Calculated properties

compound & space group & case & theory & remark & result \\
\hline
Ba₂Sr₂P₂O & I4/mmm & +1% isotropic strain within the (001) plane & evGW0@r2SCAN & - & calculated min. direct gap 1.477 eV \\
Ca₃CuSn₂ & P4/mmm & - & SevenNet-l3i5 (machine-learned potential) & - & incompressibility 38 GPa \\
Ca₄PbTe₅ & I4/mmm & - & hybrid DFT (HSE06) & - & calculated min. direct gap 1.731 eV \\
CdHgZnSe₃ & Pmm2 & - & Stillinger-Weber (force field) & - & incompressibility 56 GPa \\
RbNaMg₂As₂ & P4mm & - & DFT (LDA) & - & formation energy -0.65 eV/atom \\
2H-NbS₂ & - & ε = +3% along [112̄0], all other strain components zero & HISS & - & near-Fermi-level density of states (DOS, window half-width ≈ 0.2 eV) 0.782 states/eV per atom \\
TiGeSi & Cmmm & - & DFT (PBEsol) & - & near-Fermi-level density of states (DOS, window half-width ≈ 0.2 eV) 0.861 states/eV per atom; isotropically averaged Drude plasma energy 5.311 eV; mean ρ0 × λ over crystal directions 8.799 10⁻¹⁶ Ω m² \\
Eu₂NiPdZn₂Al₄ & Amm2 & - & DFT (PBEsol) & - & formation energy -0.50 eV/atom \\
PdNiAgIn2 & P3m1 & - & MACE-MPA-0 (machine-learned potential) & - & formation energy -0.22 eV/atom \\
Mg₂Al₂S₃Te₂ & P3̄m1 & 4.5 GPa & DFT (LDA) & without LO-TO splitting & highest-frequency Γ mode without LO–TO splitting 593 cm^-1 \\
CaPd₂Zn₂ & I4/mmm & - & LDA (VWN) & - & near-Fermi-level density of states (DOS, window half-width ≈ 0.2 eV) 0.347 states/eV per atom \\
Sc₂Ru₃Sn & Cmmm & - & DFT (r2SCAN) & - & lattice parameter along the a axis 4.452 Å; lattice constant b 13.52 Å; c-axis lattice parameter 3.243 Å; crystal density 8.710 g/cc; ⟨dNN⟩ 2.754 Å \\
LiHfCu₄ & F4̄3m & - & hybrid DFT (HSE06) & without LO-TO splitting & highest-frequency Γ mode without LO–TO splitting 357 cm^-1 \\
Rb2LiSbCl6 & Fm-3m & on the lattice of Rb2LiAlCl6 & hybrid DFT (HSE06) & - & calculated bandgap 3.66 eV \\
V₆CoSe₂ & P6̄2m & - & MACE-MPA-0 (machine-learned potential) & - & incompressibility 154 GPa \\
LiAg₂SbS₄ & I4̄ & -1% uniaxial strain parallel to [110] & hybrid DFT (HSE06) & - & lowest optical phonon frequency at Γ (imaginary shown as negative) 34.19 cm^-1 \\